DFT (r2SCAN) predicts that the (10-10) surface of Ac3Mg3Ni2Zn (P-62m) (no spin) has a work function of 2.59 eV.

r2SCAN+rVV10 predicts that the (110) surface of LuAuSn (F-43m) has a work function of 4.14 eV.

r2SCAN+rVV10 predicts that the (001) facet of GeHfS (P4/nmm, no. 129) has a work function of 4.58 eV.

DFT (r2SCAN) gives the (001) facet of AlGeNa (P4/nmm, no. 129) a work function of 2.07 eV.

DFT (r2SCAN) predicts that the (100) facet of AcPt2Sn2 (I4/mmm, no. 139) has a work function of 4.07 eV.

DFT (r2SCAN) predicts that the (111) facet of CsCl-type InLa (Pm-3m, no. 221) has a work function of 3.43 eV.

r2SCAN+rVV10 predicts that the (001) facet of AlTeZr (P4/nmm, no. 129) has a work function of 4.82 eV.

r2SCAN+rVV10 gives the (101) facet of HKPt (I4/mmm, no. 139) a work function of 1.24 eV.